DFT results

| Formula | Symmetry | System | Functional | Remark | Result |
|---|---|---|---|---|---|
| trigonal Co8Mg3Nb | P3m1 | neutral V_Mg (next to 12 Co and 4 Mg), 36 atoms per supercell | r²SCAN+rVV10 | doubtful | net magnetic moment of the simulation cell (spin only) 37 Bohr magnetons |
| rhombohedral In2MgO6Sn | R3 | neutral V_Mg, 40 atoms per supercell | DFT-r2SCAN | - | net magnetic moment of the simulation cell (spin only) 2 Bohr magnetons; largest local magnetic moment (spin contribution) 0.321 Bohr magnetons |
| cubic antiperovskite Ca3GeO | Pm-3m | Sc substituting for Ca, 1 in 24 | MS-PBEl | doubtful | net magnetic moment of the simulation cell (spin only) 0.251 Bohr magnetons; largest local magnetic moment (spin contribution) 0.109 Bohr magnetons |
| PdIn | Pm-3m | Fe substituting for Pd, 6.25% Fe | HSE12 | doubtful | net magnetic moment of the simulation cell (spin only) 2.707 Bohr magnetons |
| ivsite (HNa3O8S2) | - | P_O (site 2 of 8), site fraction 1/32 | DFT (LDA) | - | net magnetic moment of the simulation cell (spin only) 1 Bohr magnetons; largest local magnetic moment (spin contribution) 0.086 Bohr magnetons |
| rhombohedral Br6InKSr2 | R3 | neutral K_Sr (site 2 of 2), 30 atoms per supercell | DFT-PBEsol | - | net magnetic moment of the simulation cell (spin only) 1 Bohr magnetons; largest local magnetic moment (spin contribution) 0.332 Bohr magnetons |
| tetragonal AgCrPd14 | P4/mmm | In_Pd (site 1 of 5), site fraction 1/28 | WC | doubtful | net magnetic moment of the simulation cell (spin only) 5.329 Bohr magnetons |
| rhombohedral beta-CCuNS | - | Se_Cu, site fraction 1/16 | TASK | doubtful | net magnetic moment of the simulation cell (spin only) 0.489 Bohr magnetons; largest local magnetic moment (spin contribution) 0.047 Bohr magnetons |
| trigonal HfN2Zn | P3m1 | C_N (6-fold site), site fraction 1/18 | optB86b-vdW | doubtful | net magnetic moment of the simulation cell (spin only) 0.479 Bohr magnetons; largest local magnetic moment (spin contribution) 0.077 Bohr magnetons |
| trigonal C6Cd2N6Ru | P-31m | Se_N, site fraction 1/18 | DFT-PBEsol | - | net magnetic moment of the simulation cell (spin only) 1 Bohr magnetons; largest local magnetic moment (spin contribution) 0.343 Bohr magnetons |
| orthorhombic AgS4YZr | Imma | Bi_S (next to 1 Ag, 2 Y and 1 Zr), site fraction 1/16 | DFT-r2SCAN | doubtful | net magnetic moment of the simulation cell (spin only) 0.333 Bohr magnetons; largest local magnetic moment (spin contribution) 0.113 Bohr magnetons |
| Ga7P6Sb | R3m | neutral P vacancy (site 4 of 6), 42-atom cell | DFT-PBEsol | doubtful | net magnetic moment of the simulation cell (spin only) 0.001 Bohr magnetons; largest local magnetic moment (spin contribution) 0.000 Bohr magnetons |
| HfBr2I2 | P2/c | neutral Br vacancy, 30-atom cell | r²SCAN+D3(BJ) | - | net magnetic moment of the simulation cell (spin only) 1 Bohr magnetons; largest local magnetic moment (spin contribution) 0.278 Bohr magnetons |
| rhombohedral BiGd6O12 | R-3 | neutral O_i, 38 atoms per supercell | HISS | - | net magnetic moment of the simulation cell (spin only) 82 Bohr magnetons; largest local magnetic moment (spin contribution) 6.916 Bohr magnetons |
| InAl2NP2 | Imm2 | neutral Al vacancy, 30-atom cell | r²SCAN+D3(BJ) | - | net magnetic moment of the simulation cell (spin only) 1 Bohr magnetons; largest local magnetic moment (spin contribution) 0.348 Bohr magnetons |
| NaLa2FeO6 | R-3 | Zr substituting for La, 1 in 6 | DFT-r2SCAN | - | net magnetic moment of the simulation cell (spin only) 8 Bohr magnetons |
| trigonal AgMnNaTe2 | P3m1 | - | DFT-PBEsol | - | net magnetic moment of the simulation cell (spin only) 30 Bohr magnetons; largest local magnetic moment (spin contribution) 4.311 Bohr magnetons |
| monoclinic CrNa2ScSe4 | P2/m | Cl_Se (next to 1 Cr, 3 Na and 2 Sc), site fraction 1/16 | rMS-RPBEl | - | net magnetic moment of the simulation cell (spin only) 13 Bohr magnetons; largest local magnetic moment (spin contribution) 3.673 Bohr magnetons |
| tetragonal NbO10VW2 | P4mm | neutral Vac_O (next to 1 V and 1 W), 28 atoms per supercell | DFT-r2SCAN | doubtful: the moment doesn't fit the electron count, so bands are partly filled on this k-mesh | net magnetic moment of the simulation cell (spin only) 2.293 Bohr magnetons; largest local magnetic moment (spin contribution) 1.753 Bohr magnetons |
| Cs2MnSnTe4 | P-1 | Bi substituting for Mn, 1 in 4 | DFT-r2SCAN | - | net magnetic moment of the simulation cell (spin only) 14 Bohr magnetons; largest local magnetic moment (spin contribution) 4.523 Bohr magnetons |
| hexagonal CoCuIn2 | P6/mmm | neutral Cu_In (next to 6 Co), 36 atoms per supercell | r²SCAN+rVV10 | doubtful | net magnetic moment of the simulation cell (spin only) 13.59 Bohr magnetons |
| scheelite-type barium tungstate | I4_1/a | Pb_W, with 25% lead | optB88-vdW | - | net magnetic moment of the simulation cell (spin only) 2 Bohr magnetons; largest local magnetic moment (spin contribution) 0.465 Bohr magnetons |
| rhombohedral Mg3O4Zn | R3m | N_O (site 1 of 8), with 4.17% nitrogen | PBEsol+SOC | - | net magnetic moment of the simulation cell (spin only) 1.001 Bohr magnetons; largest local magnetic moment (spin contribution) 0.343 Bohr magnetons; largest orbital moment magnitude on any atom 0.005 Bohr magnetons |
| wurtzite magnesium selenide | P6_3mc | Rh_Mg, site fraction 1/24 | DFT-PBEsol | - | net magnetic moment of the simulation cell (spin only) 3 Bohr magnetons; largest local magnetic moment (spin contribution) 1.603 Bohr magnetons |
| cubic FeO4V2 | Fd-3m | Al_Fe, site fraction 1/4 | DFT-HSE06 | - | net magnetic moment of the simulation cell (spin only) 5 Bohr magnetons; largest local magnetic moment (spin contribution) 3.566 Bohr magnetons |
| chalcopyrite magnesium silicon arsenide | - | vanadium atom occupying a magnesium lattice site, site fraction 1/10 | DD-r²SCANH | - | net magnetic moment of the simulation cell (spin only) 3 Bohr magnetons; largest local magnetic moment (spin contribution) 2.532 Bohr magnetons |
| Ba2CN2BrI | Cm | neutral C-on-Br antisite, 28-atom cell | DFT-r2SCAN | - | net magnetic moment of the simulation cell (spin only) 3 Bohr magnetons; largest local magnetic moment (spin contribution) 2.405 Bohr magnetons |
| In2GaAl3P6 | C2 | neutral P vacancy (next to 2 Al and 2 In), 36-atom cell | DFT-PBEsol | doubtful: the moment doesn't fit the electron count, so bands are partly filled on this k-mesh | net magnetic moment of the simulation cell (spin only) 0.833 Bohr magnetons; largest local magnetic moment (spin contribution) 0.079 Bohr magnetons |
| MnPdNi4 | F-43m | neutral N interstitial, 24-atom cell | DFT-r2SCAN | doubtful | net magnetic moment of the simulation cell (spin only) 24.43 Bohr magnetons |
| rhombohedral IrO12Y6 | R-3 | neutral O_i, 38 atoms per supercell | TASK | - | net magnetic moment of the simulation cell (spin only) 6 Bohr magnetons; largest local magnetic moment (spin contribution) 1.730 Bohr magnetons |
| orthorhombic Al3As4Ga2P | Imm2 | neutral Al_As (site 2 of 4), 30 atoms per supercell | OFR2 | doubtful: the moment doesn't fit the electron count, so bands are partly filled on this k-mesh | net magnetic moment of the simulation cell (spin only) 0.896 Bohr magnetons; largest local magnetic moment (spin contribution) 0.063 Bohr magnetons |
| In4Al2NP5 | Pm | Sn substituting for P (site 4 of 5), 1 in 10 | r²SCAN+D3(BJ)-ATM | doubtful: the moment doesn't fit the electron count, so bands are partly filled on this k-mesh | net magnetic moment of the simulation cell (spin only) 0.556 Bohr magnetons; largest local magnetic moment (spin contribution) 0.108 Bohr magnetons |